Simulation summary

Y2Ir3Zn (R-3m)
functional: r2SCAN
wavelength of the reflectance dip: 570 nm
reflectance R(λ_dip): 51 %

CaLaNi2Ge4 (Amm2)
functional: r2SCAN
wavelength of the reflectance dip: 440 nm
reflectance R(λ_dip): 40 %

Sc4RuCu (P4/mmm, #123)
functional: r2SCAN
wavelength of the reflectance dip: 410 nm
reflectance R(λ_dip): 37 %

HfRuSi2 (Immm, #71)
functional: r2SCAN
wavelength of the reflectance dip: 450 nm
reflectance R(λ_dip): 40 %

Mg4IrAg (C2/m, #12)
functional: r2SCAN
wavelength of the reflectance dip: 520 nm
reflectance R(λ_dip): 54 %

Ti3C2Bi (P6_3/mmc, #194)
functional: r2SCAN
wavelength of the reflectance dip: 520 nm
reflectance R(λ_dip): 41 %

Ba4AgIn2 (I4/mmm, #139)
functional: r2SCAN
wavelength of the reflectance dip: 500 nm
reflectance R(λ_dip): 37 %

Ti2Pd3Cu2 (C2/m, #12)
functional: r2SCAN
wavelength of the reflectance dip: 460 nm
reflectance R(λ_dip): 52 %

Sc2Pt9Sb (P4/mmm, #123)
functional: r2SCAN
wavelength of the reflectance dip: 660 nm
reflectance R(λ_dip): 53 %

Y3Pd3Al8 (Immm, #71)
functional: r2SCAN
wavelength of the reflectance dip: 460 nm
reflectance R(λ_dip): 52 %

Zr2Ir (Pnma, #62)
functional: r2SCAN
wavelength of the reflectance dip: 420 nm
reflectance R(λ_dip): 44 %

AuSn2 (R-3m, #166)
functional: r2SCAN
wavelength of the reflectance dip: 420 nm
reflectance R(λ_dip): 58 %

Zr2Ag2GeSiAs2 (P-4m2)
functional: r2SCAN
wavelength of the reflectance dip: 450 nm
reflectance R(λ_dip): 46 %

Ti9C2O4 (P-3c1)
functional: r2SCAN
wavelength of the reflectance dip: 490 nm
reflectance R(λ_dip): 46 %

LaRh3C (Pm-3m, #221)
functional: r2SCAN
wavelength of the reflectance dip: 440 nm
reflectance R(λ_dip): 39 %

Ca3LaSi8 (P-4m2, #115)
functional: r2SCAN
wavelength of the reflectance dip: 400 nm
reflectance R(λ_dip): 43 %